First-principles data

Crystal; Symmetry; Case; Functional; Remark; Result
TiN; Fm-3m; cleavage on the (111) plane, cut between atomic planes 1.22 Å apart, with N outermost on one side and Ti on the other; r2SCAN; r2SCAN probably overstates the clean faces' magnetism; "decohesion stress at 0.15 Å opening without atomic relaxation 30.6 GPa; decohesion stress at 0.3 Å opening without atomic relaxation 51.0 GPa; decohesion stress at 0.45 Å opening without atomic relaxation 62.4 GPa; decohesion stress at 0.6 Å opening without atomic relaxation 67.2 GPa; decohesion stress at 0.67 Å opening without atomic relaxation 67.7 GPa; decohesion stress at 0.8 Å opening without atomic relaxation 66.4 GPa"
Al2Lu; Fd-3m; -; r2SCAN + defect scattering theory; not checked against measurements; dilute-limit residual resistivity increase per at.% of excess Al, off-stoichiometry accommodated by Al antisites on the Lu sublattice 20.4 μΩ·cm
NiCl2(10-14) facet; -; ligand transfer Cl* + Al(CH3)3 → CH3* + AlCl(CH3)2, which hands CH3 to a top Ni atom (originally bonded to 5 Cl), 1.44 nm² cell; r2SCAN+rVV10; "its electronic state is in doubt; the product has a lower form"; reaction ZPE change, ΔZPE_rxn (separated products minus separated reactants) 0.00 eV
rhodium silicide; P213, #198; free-standing 0.46 nm diameter [100] nanowire, 6 atoms per repeat, as Rh3Si3, 300 K, current along the wire; PBEsol on rescaled r2SCAN geometries; "not checked against measurements; partly reconstructed from the ideal cut"; "G_ball 3.00 G₀; area-normalized ballistic conductance 1.42 ×10¹⁵ S/m²; ballistic conductance per unit area normalised by its bulk value 14.4; σ/σ_bulk (same constant τ) 28.1"
amorphous In-Ga oxide (In:Ga = 1:1); -; "O atom (bonded to 2 In and 2 Ga; 2.69 Å from the defect) at an O vacancy (charge 0; the missing O was bonded to 1 In and 3 Ga; nearest metals In at 1.5 Å, Ga at 1.6 Å, Ga at 2.7 Å, Ga at 2.7 Å and Ga at 3.1 Å)"; HSE06 on r2SCAN geometries; "such values missed their lab check; a learned potential made the glass; includes a lasting rearrangement of the glass"; nuclear quadrupole coupling constant C_Q of ¹⁷O -3.20 MHz
CF2 on the aminated (001) surface of monoclinic HfO2, carrying 3.8 bridging NH2 and 3.8 bridging OH groups per nm²; -; coverage 0.95 per nm², intact; rev-vdW-DF2//r2SCAN+rVV10; "not checked against measurements; the surface is metastable, as it has a lower form; at best metastable, as a reacted form is lower in r2SCAN+rVV10; a bond of the surface opens"; energy of adsorption, negative when adsorption is favorable -1.37 eV
amorphous In-Ga-Zn-O (In:Ga:Zn = 2:2:1); -; O atom (neighbours Ga at 1.91 Å (which has 4 O), Zn at 2.02 Å (4 O), Zn at 2.05 Å (4 O), In at 2.15 Å (5 O)), defect-free, quenched sample 8; r2SCAN ΔSCF; "not checked against measurements; a learned potential made the glass"; O 1s core-level binding energy shift relative to the O average in the defect-free film 0.80 eV
mono-H-terminated Si(100)-(2×1) (one H bonded to each dimer atom); -; etch step (*Si)2(*SiH)Si(OH) + HF(g) → (*Si)2SiF(OH) + *SiH2 (HF breaking the Si-Si dimer bond), 1.18 nm² cell; transition-state theory on RPBE//r2SCAN+rVV10; r2SCAN+rVV10 missed its lab check on barriers; "log10 of the reaction rate per free site (s⁻¹) from the gas at 1 Torr and 25 °C -19.4; log10 of the reaction rate per free site (s⁻¹) from the gas at 1 Torr and 250 °C -9.8; log10 of the reaction rate per free site (s⁻¹) from the gas at 1 Torr and 600 °C -4.6; log10 of the unimolecular rate constant in s⁻¹ at 25 °C, adsorbed state to transition state -11.9"
amorphous In-Ga-Zn-O (In:Ga:Zn = 2:1:1); -; "In atom (bonded to 5 O; 2.94 Å from the defect) at interstitial H (charge -1; as H on metal; nearest metals In at 1.8 Å, Zn at 2.0 Å, In at 2.8 Å, In at 2.9 Å and Ga at 2.9 Å)"; LAK on r2SCAN geometries; "such values missed their lab check, which had only other elements; a learned potential made the glass; usually not the lowest form at this charge; the sign means little, as η is near 1"; ¹¹⁵In quadrupole coupling C_Q (eQV_zz/h) -196 MHz
third intermediate in the aqueous cleavage of the Si-O bond of SiF3-OSi(OSiH3)3 (a cluster model of SiO2) by F⁻; -; "3 further explicit waters, etchant at 1 mol/L, associative path; at this point: adduct"; B3LYP-D4/C-PCM; -; Si–O_LG distance (LG: leaving group) 1.990 angstrom
one In atom on free-standing monolayer 1H-MoS2 with three empty S columns about one ring; -; at the transition state for passing through; r2SCAN+rVV10; -; "out-of-plane distance from the centre plane of the sheet 0.00 angstrom; Q_B(In) 0.08 e; Hirshfeld atomic spin moment, In 0.04 μB; M_tot 1 μB; r_min(In–Mo) 2.49 angstrom; E_def(sheet) 2.32 eV"
TaP; I41md; free-standing 0.98 nm diameter [100] nanowire, 16 atoms per repeat, as Ta8P8; PBEsol on rescaled r2SCAN geometries; -; "maximum magnetic moment per atomic site 0.28 μB; minimum local magnetic moment (negative if antiparallel to the largest) -0.01 μB; sum of local magnetic moments per 16-atom cell 0.48 μB"
adlayer of RuCp on Ru(10-11); -; 1.59 nm² cell; RPBE//rev-vdW-DF2; "not checked against measurements; a forced packing, past saturation"; average formation energy per adsorbate with respect to solid Ru, CH4 gas and H2 gas, 5.0 adsorbates/nm² 7.23 eV
the gas-phase dissociation RuF → Ru + F; -; -; PBE0-D3(BJ)//ωB97X-D3(BJ); "not checked against measurements; includes a large, rough spin-orbit shift; an atom's spin-orbit lowering may be too small"; bond dissociation energy D_0 4.20 eV
Si46N32C26H28 model of a-SiCN:H at 21 at% H; -; reaction Si-C + HF → Si-F + H-C of one molecule with one Si-C bond, at one 1.91 Å bond picked as typical, with the attacked Si bonded to 2 N and 2 C, and the leaving C to 4 Si at angles of 98°, 118° and 137° to the bond; PBE0-D3(BJ) on r2SCAN+rVV10 geometries; "not checked against measurements; the glass is a bond-switching model; this glass's gap and easiest reactions may be those of defects"; ΔE(free molecule + empty glass → pre-reaction complex) 0.28 eV
gaseous YCl; -; -; PBE0-D3(BJ); -; "magnitude of the dipole moment 2.82 D; HOMO energy, E_HOMO -4.81 eV; calculated H-L gap 2.87 eV; zero-point vibrational energy 2.2 kJ/mol; S°_298 244 J/(mol K); harmonic wavenumber of the strongest infrared band 372 cm⁻¹"
gaseous tetracarbonylnickel (Ni(CO)4); -; "O atom (bonded to C; one of 4 alike), isolated molecule"; r2SCAN on r2SCAN+rVV10 geometries; -; "Bader charge on O in the ground state -1.14 e; Q_Bader of O (final state, incl. core-hole charge) -0.66 e"
Si2H6* dissociation to 2 SiH3* on Mo(110) pre-covered with 8.9 Cl atoms/nm²; -; 1.12 nm² cell; harmonic transition-state theory on rev-vdW-DF2; "this method missed its lab check on clean surfaces' barriers; an adsorbed state may be short-lived; the layer rearranges into a higher form than its reference, and a lower one may exist; only an estimate, as no saddle converged"; "log₁₀ of the forward rate constant k_f (s⁻¹) at 200 °C -3.6; log₁₀ of the forward rate constant k_f (s⁻¹) at 300 °C -1.2; log₁₀ of the forward rate constant k_f (s⁻¹) at 400 °C 0.5"
hydrolytic cleavage of the gallium–arsenic bond of the GaAs model compound Ga(OH)2(H2O)-AsH2 by H2O in an aqueous medium; -; 2 further explicit waters, in pure water, hydrolysis; PBE0-D3(BJ)/SMD//B3LYP-D4; "this method missed its lab check; in ωB97M-V/SMD it lies below a neighboring minimum, so is no barrier from that side; includes the metal's uptake of water; the metal may hold too few waters"; Gibbs free energy of TS2 (Ga–As bond cleavage) relative to the separated reactants at 25 °C 31.1 kJ/mol
TiSi; Pnma; free-standing 1.3 nm thick (100) film, 16 atomic layers, both faces Ti-terminated and cut 0.86 Å above the next Si layer; PBEsol on rescaled r2SCAN geometries; -; electronic density of states at the Fermi energy, N(E_F) 0.386 states/(eV atom)
tantalum; Im-3m, #229; free-standing 2.98 nm thick (100) film, 18 atomic layers, 300 K, current along [011]; r2SCAN; not checked against measurements; "Sharvin conductance per width G_Sh/W at a Fermi-level offset of -0.2 eV 58.6 G₀/nm; Sharvin conductance per width G_Sh/W at a Fermi-level offset of -0.1 eV 54.0 G₀/nm; Sharvin conductance per width G_Sh/W at a Fermi-level offset of +0.1 eV 45.3 G₀/nm; Sharvin conductance per width G_Sh/W at a Fermi-level offset of +0.2 eV 42.0 G₀/nm"
wurtzite gallium nitride; P63mc, #186; Ga antisite on the N site, charge +1, spin 3/2, about C3v symmetry, nucleus: Ga with 4 N at 1.92 to 1.95 Å, 4.99 Å from the atom with the most spin, mean of 6 alike; DD-PBE0 on HSE06 geometries; -; "⁶⁹Ga quadrupole coupling constant -7.77 MHz; Voronoi spin population of the atom 0.008 electrons"
hydroxylated α-cristobalite SiO2(101) (4.9 OH/nm², single silanols); -; "etch step (*O)2TiF2 + HF(g) + H2O(g) → (*O)TiF3 + *OH + H2O(g) (HF breaking the Ti-O back bond, with H2O as the proton's relay; once the site has reacted with 1 HF; Ti in place of the reacting Si atom; the site also has a dative bond to *OH), 1.63 nm² cell"; HSE06-D3(BJ)//r2SCAN+rVV10; -; "calculated E_gap (thin slab, incl. surface states, before reaction) 6.01 eV; slab HOMO energy vs. vacuum before the reaction step -9.25 eV; energy of the lowest unoccupied state of the initial slab, referenced to vacuum -3.23 eV; calculated electronic band gap of the thin slab model at the end of the step, including surface states, with any evolved gas removed 5.19 eV; E_HOMO − E_vac of the slab (after the step, any gaseous product desorbed) -8.96 eV; E_LUMO − E_vac of the slab (after the step, any gaseous product desorbed) -3.77 eV"
aqueous cleavage of the Si-N bond of Si(NH2)2F-NHSiH3 (a cluster model of silicon nitride) by H2O2 (keeping its O-O bond); -; 3 further explicit waters, etchant at 1 mol/L, associative path; r2SCAN-D4/SMD//B3LYP-D4; this method missed its lab check; "Gibbs energy of the fifth transition state relative to the separated reactants (Si-O forms, 25 °C) 13.8 kJ/mol; free energy of intermediate 5 (adduct) at 25 °C with respect to the separated reactants -44.0 kJ/mol; free energy of the sixth intermediate, an adduct, with respect to the isolated reactants at 25 °C -24.6 kJ/mol; Gibbs energy of the seventh transition state relative to the separated reactants (H transfer, 25 °C) -11.1 kJ/mol; ΔG(INT7) vs. separated reactants (adduct, 25 °C) -15.6 kJ/mol; Gibbs energy of the eighth transition state relative to the separated reactants (Si-N breaks, 25 °C) -5.7 kJ/mol"
a-Al2O3 (7.2 OH/nm²); -; CF3C2H4SH adsorbed, 1.11 nm² cell; r2SCAN+rVV10; "one patch of a glass that a learned potential made; the slab has a lower form"; "adsorption-induced dipole moment per cell, positive if its positive end points away from the surface 0.21 e Å; zero-point energy correction to the adsorption energy 0.06 eV; adsorption entropy from harmonic vibrational frequencies at 250 °C and 1 bar -190 J/(mol K)"
Ga-Zn-O in the amorphous phase (Ga:Zn at. ratio 1:2); -; "Zn atom (neighbours O at 1.93, 1.94, 2.00 and 2.29 Å; nearest metal Zn at 2.91 Å; 1.99 Å from the defect) at an O vacancy (charge +1; the missing O was bonded to 1 Ga and 3 Zn; nearest metals Ga at 1.6 Å, Zn at 2.0 Å, Zn at 2.2 Å, Zn at 2.3 Å and Zn at 3.2 Å)"; LAK on r2SCAN geometries; "not checked against measurements; a learned potential made the glass; the isotropic part lacks core polarization; this form is never the stable one in HSE06"; "isotropic part of the ⁶⁷Zn hyperfine interaction 16.6 MHz; principal value of A(⁶⁷Zn) with the smallest magnitude 12.3 MHz; principal ⁶⁷Zn hyperfine coupling constant of intermediate magnitude 13.8 MHz; principal value of A(⁶⁷Zn) with the largest magnitude 23.8 MHz"
silylation channel of the gas-phase GeCl4 + SiH4 reaction leading to GeCl3SiH3 + HCl; -; -; PW6B95-D3(BJ)//ωB97X-D3(BJ); not checked against measurements; ΔH_r(T = 298 K) 32.5 kJ/mol
amorphous InGaZnO4; -; "Zn atom (bonded to 5 O; 2.71 Å from the defect) at interstitial H (charge -1; as H on metal; nearest metals Zn at 1.7 Å, Ga at 1.8 Å, Zn at 2.7 Å, Ga at 2.9 Å and Zn at 3.0 Å)"; r2SCAN; "not checked against measurements; a learned potential made the glass; usually not the lowest form at this charge; without the cell's charged background, about 0.2 eV higher per unit of positive charge; with the core hole its sign may differ"; "ΔE_B(Zn 1s, initial state) with respect to the pristine-film Zn average -0.15 eV; initial-state Zn 1s core-level binding energy shift relative to the same atom in the defect-free structure 0.00 eV"
bare (010) surface of NiSi (space group Pnma, b < a and b < c); -; "Cl atom (in Cl3Si; bonded to Si; one of 2 alike) of reacted SiCl4 (split into Cl3Si (on Ni and Si) and Cl (on Si)), coverage 0.89 per nm²"; r2SCAN+rVV10; "the thin slab distorts; the surface is metastable, as it has a lower form; other products may be lower"; "bond distance R(Cl–Si) 2.04 angstrom; vertical distance above the highest heavy atom of the adsorbate-free surface 3.6 angstrom"
pair of neutral He and Re atoms in vacuum; -; lowest electronic state found, spin-unrestricted; scalar-relativistic PBE0; unlike r2SCAN's; net unpaired electron count at an internuclear distance of 1.5 Å 3
V_O near the a-Al2O3/a-InGaZn4O7 interface; -; 1.4 Å into the amorphous InGaZn4O7 from interface 2, total charge 0, reaction: the O vacancy + H2 → 2 H on its cations; r2SCAN + harmonic transition-state theory; "one path at one site in one model; the reactants have a lower arrangement; only H's modes are counted; no tunnelling; not checked against measurements"; "forward H/D kinetic isotope effect at 125 °C 3.1; forward H/D kinetic isotope effect at 400 °C 2.2"
amorphous In-Ga-Zn-O (In:Ga:Zn = 1:3:2); -; "O atom (bonded to 1 In, 1 Ga and 1 Zn; 3.21 Å from the defect) (the higher in coupling of 2 such) at an O vacancy (charge +2; the missing O was bonded to 2 Ga and 1 Zn; nearest metals Ga at 2.3 Å, Zn at 2.7 Å, Ga at 3.2 Å, Ga at 3.4 Å and Zn at 3.5 Å)"; HSE06 on r2SCAN geometries; "such values missed their lab check; a learned potential made the glass"; nuclear quadrupole coupling constant C_Q of ¹⁷O 6.57 MHz